First-principles data

compound & symmetry & system & functional & remark & result \\
\hline
AlTi$_2$C & P6$_3$/mmc, hexagonal & interstitial P (P$_{\mathrm{i}}$) diffusion, direction of highest diffusivity, in the (001) plane, exposed to P2 at 1 bar, treated as a dilute solid solution with no compound precipitation & RPBE + harmonic transition-state theory on rescaled r²SCAN geometries and vibrations & not checked against measurements; beyond the dilute limit, so only a formal value & base-10 logarithm of the permeability in atoms per meter per second at 100 °C 25.1; base-10 logarithm of the permeability in atoms per meter per second at 400 °C 21.8; base-10 logarithm of the permeability in atoms per meter per second at 800 °C 20.4 \\
subsurface interstitial S under the Ni-terminated δ-Ni2Si(100) surface & - & axes b < a < c, 1.9 S atoms/nm², most stable site 2.15 to 4.3 Å deep & BEEF-vdW on rescaled rev-vdW-DF2 geometries & the same calculation in rev-vdW-DF2 missed its lab check on pure metals; the clean slab may be magnetic; a host atom moved far off its site; metastable, as a structure with a displaced host atom lies over 1 eV lower & S incorporation energy referenced to gaseous H$_2$S minus H$_2$ (negative means exothermic) 4.10 eV \\
bare Ge(100), with buckled dimers (p(2×2)) & - & N atom (in C8H24N4Ta; bonded to 2 C and Ta; N-C 1.44 to 1.46 Å, N-Ta 2.00 Å; one of 3 alike) of reacted Ta(NMe2)5 (split into C8H24N4Ta (on Ge) and C2H6N (on Ge)), coverage 0.78 per nm² & r²SCAN ΔSCF on r²SCAN+rVV10 geometries & its lab check passed, but had no case like this; other products may be lower & E$_B$(N 1s) (adsorbate-free surface E$_{vac}$ = 0, calibrated to one experimental line) 403.06 eV \\
near-surface diffusion of atomic P into the Ru(10$\bar{1}$1) slab & - & phosphorus at 1.5 atoms/nm², surface-to-subsurface, from the lowest-energy surface site to the lowest-energy site 2.15–4.3 Å deep & r²SCAN+rVV10 on rescaled rev-vdW-DF2 geometries & not checked against measurements; the saddle leads to a state with a displaced host atom & overall activation barrier E$_a$ (not ZPE-corrected) 6.05 eV \\
NbC & Fm$\bar{3}$m, cubic & vacancy-mediated migration of Mg, on the Nb sublattice, in a pair with one Nb vacancy & r2SCAN & not checked against measurements & impurity–vacancy binding energy (positive if attractive) -0.09 eV \\
GaAs & - & Cu-O pair (Cu$_{\mathrm{Ga}}$–O$_{\mathrm{As}}$), charge state -1, C_3v symmetry & PBEsol at r²SCAN's lattice & - & O–Ga separation averaged over 3 neighbours of the defect's oxygen atom (64-site supercell, single-k-point sampling) 2.008 Å \\
hydroxylated α-cristobalite SiO$_2$(101) (single silanols, 4.9 OH/nm²) & - & reaction O-AsCl2* + H2O → O-AsCl(OH)* + HCl (co-reactant's ligand exchange; following O-H* + AsCl3 → O-AsCl2* + HCl; the grafted As is bonded to one O of the surface), cell area 1.63 nm² & transition-state theory on HSE06-D3(BJ)//r²SCAN+rVV10 & r2SCAN+rVV10 missed its lab check on barriers; a higher saddle may lie on the way; the products lie above the transition state & lg(r/s⁻¹) per vacant site for reaction from the gas phase at 100 °C and 1 Torr -1.8; lg(r/s⁻¹) per vacant site for reaction from the gas phase at 200 °C and 1 Torr -1.1; lg(r/s⁻¹) per vacant site for reaction from the gas phase at 300 °C and 1 Torr -0.6; lg(r/s⁻¹) per vacant site for reaction from the gas phase at 400 °C and 1 Torr -0.2; base-10 log of the elementary-step rate constant, in s⁻¹, from the adsorbed initial state at 100 °C -0.6; base-10 log of the elementary-step rate constant, in s⁻¹, from the adsorbed initial state at 200 °C 2.1 \\
(001)-oriented anatase TiO$_2$/HfO$_2$ superlattice & - & 5 and 1 cation planes in turn, stress-free, space group C2, the ideal anatase cell's axes a ≤ b, single domain at 0 K and fixed strain & PBEsol & the same calculation in r2SCAN+rVV10 missed its lab check; functionals disagree on whether it's polar; the cell is polar, so this may be a frozen ferroelectric's response; its symmetry isn't settled & min. principal dielectric constant (static) 23.7; second-largest eigenvalue of the total (electronic + ionic) dielectric tensor 78.7; largest principal static dielectric constant 85.3 \\